a ZnTe(100)/ZnIn2Te4(100) junction, fit 2 was studied in r2SCAN+rVV10 with HSE06 band edges, where its valence offset (film less substrate) equals 0.0457 eV and its conduction offset (film less substrate) equals 0.633 eV.
a BaSiN2(010)/rhombohedral LaAlO3(10-14) stack was studied in r2SCAN+rVV10, where its work of separation equals 0.611 J/m², its shortest distance across equals 2.75 Å and its interface dipole equals -0.827 eV.
a Rh(110)/Ta3N5(001) stack, fit 2 was studied in r2SCAN+rVV10 (remark: this method failed a lab check: work of separation), where its work of separation equals 3.21 J/m².
Within r2SCAN+rVV10, a cubic ZrO2(111)/SrSe(100) stack is found to have a work of separation of 0.686 J/m², a shortest distance across of 2.47 Å and an interface dipole of 0.532 eV.
BeSiSb2 [#122] was studied in r2SCAN+rVV10, where its shear modulus equals 45 GPa and its Young's modulus equals 109 GPa.
Within HSE06+SOC, GaAs0.4375Sb0.5625/AlSb on InAs(001) is found to have an electron barrier from the first layer into the second of 0.799 eV, a hole barrier from the first layer into the second of 0.333 eV, a calculated first layer's gap of 0.287 eV and a calculated second layer's gap of 1.42 eV.
a Ti3AlN(111)/ScAlN2(100) [wurtzite (11-20)] stack was studied in r2SCAN+rVV10 (remark: this method failed a lab check: work of separation), where its work of separation equals 3.18 J/m².
Within DFT (r2SCAN), Y2Hf2N3 [#12] is found to have a calculated band gap of 0.00 eV.
a ThO2(111)/Ba2ZnN2(101) stack was studied in r2SCAN+rVV10, where its work of separation equals 0.415 J/m², its shortest distance across equals 2.83 Å and its interface dipole equals 0.507 eV.
Cu(111) on Sn-ended Ti2SnC(0001) (211 MAX structure) was studied in r2SCAN+rVV10, where its work of separation equals 2.49 J/m², its work of adhesion (at most twice the metal's surface energy) equals 2.49 J/m², its contact angle equals 70.1 degrees and its spacing equals 2.32 Å.
Within a dielectric-dependent hybrid+SOC, the interface of K0.5Ag0.5NbO3 with AgTa0.5Nb0.5O3, coherently strained to (001)-oriented K0.5Ag0.5NbO3 is found to have a hole barrier from the first layer into the second of -0.313 eV, a calculated first layer's gap of 2.73 eV and a calculated second layer's gap of 2.72 eV.
Within r2SCAN+rVV10, a K2HgO2(110)/GaS(0001) stack is found to have a work of separation of 0.244 J/m², a shortest distance across of 3.32 Å and an interface dipole of -0.193 eV.
Cd4TeS3 [#121] was studied in DFT (r2SCAN), where its volume equals 27.6 Å³/atom.
the interface of GaAsP (P content 18.75%) with AlGaAs (Al content 31.25%), coherently strained to (110)-oriented GaAs was studied in HSE06+SOC, where its electron barrier from the first layer into the second equals 0.172 eV, its hole barrier from the first layer into the second equals 0.114 eV, its calculated first layer's gap equals 1.43 eV and its calculated second layer's gap equals 1.72 eV.
ScZr6N8 [Fm-3m] was studied in DFT (r2SCAN), where its volume equals 12.5 Å³/atom.
Fm-3m ScN(100) on P-3m1 MgBr2(0001) was studied in r2SCAN+rVV10, where its work of separation equals 0.312 J/m², its shortest distance across equals 3.17 Å and its interface dipole equals 0.551 eV.
a VP(10-10)/ZnSnSb2(100) stack was studied in r2SCAN+rVV10, where its shortest distance across equals 2.38 Å and its interface dipole equals 0.502 eV.
a Mg(0001)/NbO(100) stack was studied in r2SCAN+rVV10, where its work of separation equals 2.00 J/m², its shortest distance across equals 2.47 Å and its contact potential equals 0.816 eV.
Within r2SCAN+rVV10 with HSE06 band edges, a MgWO4(010)/Ge(111) junction is found to have a valence offset (film less substrate) of -4.13 eV and a conduction offset (film less substrate) of 0.0103 eV.
P6/mmm SrAg5(10-10) on Pm-3m CsPbBr3(100) was studied in r2SCAN+rVV10, where its shortest distance across equals 2.76 Å and its interface dipole equals -0.901 eV.
a TiAl3(001)/HfB2(0001) stack, fit 3 was studied in r2SCAN+rVV10, where its work of separation equals 5.40 J/m², its shortest distance across equals 2.25 Å and its contact potential equals -1.85 eV.
a LiCl(100)/In4Sn3O12(001) stack was studied in r2SCAN+rVV10, where its work of separation equals 0.656 J/m², its shortest distance across equals 1.84 Å and its interface dipole equals -0.629 eV.
Cs2GeO2Se [#2] was studied in r2SCAN+rVV10, where its formation energy equals -1.68 eV/atom.
Ca3LaAu2 [#11] was studied in DFT (r2SCAN), where its bulk modulus equals 39 GPa.